Simulation summary

| Compound | Symmetry | Theory | Result |
|---|---|---|---|
| monoclinic La2O2(O2) | #12 | DFT (r2SCAN) | average self-force constant of La 204 N/m; average self-force constant of O 152 N/m |
| LiSr2NH2 | Pnma | DFT (r2SCAN) | average self-force constant of Li 58 N/m; average self-force constant of Sr 100 N/m; average self-force constant of N 114 N/m; average self-force constant of H 30 N/m |
| monoclinic InSiS3 | #12 | r²SCAN+rVV10 | average self-force constant of In 114 N/m; average self-force constant of Si 274 N/m; average self-force constant of S 148 N/m |
| monoclinic barium thiosilicate (Ba2SiS4) | #11 | r²SCAN+rVV10 | average self-force constant of Ba 69 N/m; average self-force constant of Si 316 N/m; average self-force constant of S 128 N/m |
| orthorhombic cyclopentadienylcesium (C5H5Cs) | #62 | r²SCAN+rVV10 | average self-force constant of Cs 41 N/m; average self-force constant of C 737 N/m; average self-force constant of H 221 N/m |
| orthorhombic lithium magnesium nitride | - | DFT (r2SCAN) | average self-force constant of Li 84 N/m; average self-force constant of Mg 187 N/m; average self-force constant of N 181 N/m |
| monoclinic NaSr4Sb3O12 | #14 | DFT (r2SCAN) | average self-force constant of Na 103 N/m; average self-force constant of Sr 109 N/m; average self-force constant of Sb 573 N/m; average self-force constant of O 193 N/m |
| tetragonal Zr2CN | #123 | DFT (r2SCAN) | average self-force constant of Zr 243 N/m; average self-force constant of C 210 N/m; average self-force constant of N 179 N/m |
| monoclinic CaMn2Bi2 | #11 | DFT (r2SCAN) | average self-force constant of Ca 52 N/m; average self-force constant of Mn 63 N/m; average self-force constant of Bi 89 N/m |
| monoclinic Sr2YAgSe4 | #10 | r²SCAN+rVV10 | average self-force constant of Ag 11 N/m; average self-force constant of Sr 84 N/m; average self-force constant of Y 103 N/m; average self-force constant of Se 81 N/m |
| LiLuSiO4 | Pnma | DFT (r2SCAN) | average self-force constant of Li 40 N/m; average self-force constant of Lu 266 N/m; average self-force constant of Si 742 N/m; average self-force constant of O 283 N/m |
| tetragonal Ba8Zr3Sb4O24 | #139 | DFT (r2SCAN) | average self-force constant of Ba 106 N/m; average self-force constant of Zr 342 N/m; average self-force constant of Sb 571 N/m; average self-force constant of O 179 N/m |
| cubic cadmium polonide (CdPo) | #216 | r²SCAN+rVV10 | average self-force constant of Cd 69 N/m; average self-force constant of Po 95 N/m |
| orthorhombic VRh | #65 | DFT (r2SCAN) | average self-force constant of V 152 N/m; average self-force constant of Rh 188 N/m |
| triclinic Ca2ZrTiSi2O10 | #2 | DFT (r2SCAN) | average self-force constant of Ca 122 N/m; average self-force constant of Zr 377 N/m; average self-force constant of Ti 350 N/m; average self-force constant of Si 702 N/m; average self-force constant of O 269 N/m |
| Cd3BeO4 | Pmn21 | DFT (r2SCAN) | average self-force constant of Cd 151 N/m; average self-force constant of Be 203 N/m; average self-force constant of O 188 N/m |
| triclinic AsS2 | #2 | r²SCAN+rVV10 | average self-force constant of As 148 N/m; average self-force constant of S 133 N/m |
| monoclinic Rb2NaMnO4 | #11 | r²SCAN+U | average self-force constant of Rb 39 N/m; average self-force constant of Na 68 N/m; average self-force constant of Mn 682 N/m; average self-force constant of O 205 N/m |
| BiSe2 | C2/m | r²SCAN+rVV10 | average self-force constant of Bi 93 N/m; average self-force constant of Se 89 N/m |
| tetragonal BaGd2PdO5 | #127 | DFT (r2SCAN) | average self-force constant of Ba 86 N/m; average self-force constant of Gd 209 N/m; average self-force constant of Pd 393 N/m; average self-force constant of O 160 N/m |
| tetragonal K2MgV2O7 | #136 | DFT (r2SCAN) | average self-force constant of K 37 N/m; average self-force constant of Mg 198 N/m; average self-force constant of V 829 N/m; average self-force constant of O 256 N/m |
| KBa4Sb3O | I4/mcm | r²SCAN+rVV10 | average self-force constant of K 30 N/m; average self-force constant of Ba 68 N/m; average self-force constant of Sb 67 N/m; average self-force constant of O 73 N/m |
| Ca2MgFe(CO3)4 | P-1 | r²SCAN+U | average self-force constant of Ca 124 N/m; average self-force constant of Mg 153 N/m; average self-force constant of Fe 163 N/m; average self-force constant of C 902 N/m; average self-force constant of O 398 N/m |
| cubic Nb3Te | #223 | DFT (r2SCAN) | average self-force constant of Nb 183 N/m; average self-force constant of Te 175 N/m |